With r2SCAN+rVV10, we obtain for the polar Pca2₁ phase of Hf0.5Zr0.5O2 with 6.25 cat.% Sn ((001) film at +2% biaxial strain, one quasi-random Hf15Zr15Sn2O64 cell) (remark: not checked against measurements) a theoretical band gap (counting any defect levels) of 4.31 eV. With DFT (r2SCAN), we obtain for tetragonal Hf0.5Zr0.5O2 in P42/nmc with Gd at 6.25% and Si at 3.12% of the cation sites and O vacancies at 1.56% of the O sites for charge neutrality (stress-free, one quasi-random Zr15Hf14Gd2SiO63 cell) (remark: not checked against measurements; the tetragonal cell has distorted in this method; 4f levels left out) a theoretical band gap (counting any defect levels) of 4.52 eV.